Computed values

r2SCAN+rVV10 run on Pt₂Si₃(101̄0) [P6₃/mmc]/Cu(110) [Fm3̄m] stack, fit 4 finished: work of separation = 2.89 J/m², shortest distance across = 2.29 Å, contact potential = 0.376 eV
r2SCAN+rVV10 with HSE06 band edges run on P-3m1 BaMg2As2(0001) on P-3m1 MgAl2C2(0001) finished: valence offset (film less substrate) = -0.162 eV, conduction offset (film less substrate) = -1.11 eV
r2SCAN run on Co₃Fe₂Mn (P4/mmm) finished: bulk modulus = 207 GPa
r2SCAN+rVV10 run on CoGe(100) [C2/m]/Cu(100) [Fm3̄m] stack, fit 2 finished: work of separation = 3.01 J/m², shortest distance across = 2.37 Å, contact potential = 0.203 eV